{"compound": "lanthanum nickel oxide La2Ni2O5", "space_group": "No. 15", "system": "under 2 GPa", "method": "PET-OMat-S (machine-learned potential)", "atomic volume [Å³ per atom]": 12.9}
{"compound": "Sr4AgAu2Bi", "space_group": "R-3m", "method": "HSE06", "density of electronic states g(E) within roughly 0.2 eV on either side of the Fermi level [states/eV per atom]": 0.335}
{"compound": "YMn2Ga2 intermetallic", "space_group": "No. 129", "method": "PBEsol", "net magnetic moment μ [μB per atom]": 1.15}
{"compound": "cadmium lead oxide CdPbO3", "space_group": "No. 148", "method": "SevenNet-0 (machine-learned potential)", "formation energy from the elements [eV/atom]": -0.99}
{"compound": "IrPb2 intermetallic", "space_group": "No. 225", "method": "BEEF-vdW", "K_0 [GPa]": 74}
{"compound": "Rb2SBr4", "space_group": "I4/mmm", "system": "+4.5% shear strain between [100] and [001]", "method": "HSE06", "electron effective mass [m_0]": 0.70}
{"compound": "C4H10N2O4", "space_group": "P212121", "system": "-1% biaxial strain in the (001) plane", "method": "EV93", "electron effective mass [m_0]": 3.40}
{"compound": "LuAlO3 (lutetium orthoaluminate)", "space_group": "No. 160", "system": "with the lattice vectors of BiAlO3", "method": "Hartree-Fock", "optical transition energy (median) [eV]": 19.80}